Calculated properties

r2SCAN gives Co–Al–B metallic glass (60 at.% Co, 11 at.% Al and 29 at.% B) (remark: a learned potential made the glass) a mass per unit volume of 7.280 g/cm³, a mean coordination of 11.9, a mean nearest-neighbour bond distance of 2.371 angstrom and an energy of formation of -0.0934 eV atom⁻¹.

r2SCAN+rVV10 gives a-Ta0.64Hf0.26La0.1Ox (remark: a learned potential made the glass) a mass per unit volume of 7.993 g/cm³, an E of 100 GPa, an average cation coordination number of 6.09, a mean nearest-neighbour bond distance of 2.083 angstrom and an energy of formation of -3.28 eV atom⁻¹.

a learned potential predicts that amorphous silicon oxynitride (SiO1.66N0.226) has a density (d) of 2.332 g/cm³, a total atom concentration of 70.10 atoms/nm³ and an average cation coordination number of 3.993.

r2SCAN+rVV10 gives a-In0.31Hf0.29Ga0.21Sn0.19Ox (remark: a learned potential made the glass) a mass per unit volume of 7.177 g/cm³, an E of 120 GPa, an average cation coordination number of 5.66, a mean nearest-neighbour bond distance of 2.078 angstrom and an energy of formation of -2.41 eV atom⁻¹.